rVV10 predicts that rhombohedral Cd3GeI8 (No. 166) has a volume of 36.8 Å^3/atom.